Simulation summary

According to r2SCAN+U+rVV10, MnUCl₆ in P3̄1c has a me* (∥ ab) of 40 mₑ. At the DFT (r2SCAN) level, La₃Co₂(CN)₂N in I4/mmm shows a nearest-neighbour C–N distance of 1.40 Å, a nearest-neighbour Co–C distance of 2.12 Å and a nearest-neighbour La–N distance of 2.58 Å. According to DFT (r2SCAN), Ba₃Rh₄In₄ in I4̄3m has a 5p orbital population per In atom (occupied states) of 2.3 and a mean energy of the filled indium 5p states measured from the Fermi level of -2.04 eV. According to hybrid DFT (HSE06), KAu₂O₄ in I4₁/a has a highest O on-site moment magnitude within atom-centered spheres of 0.17 μ_B and a highest Au on-site moment magnitude within atom-centered spheres of 0.13 μ_B. At the r2SCAN+rVV10 level, Rb2CePmSe4 in P2/m shows a volume of 32.3 Å3/atom. At the DFT (r2SCAN) level, CaEu₂MoO₆ in P2₁/c shows a magnetization M of 1.40 Bohr magnetons per atom. At the DFT (r2SCAN) level, CrRh3 in Pm-3m shows an ε2^inter(3 eV) of 16 and an ε2^inter(5 eV) of 5.9. At the DFT (r2SCAN) level, LaY3Mg6 in P21/m shows an average La Bader charge of 0.51 e, an average Y Bader charge of 0.95 e and an average Mg Bader charge of -0.56 e.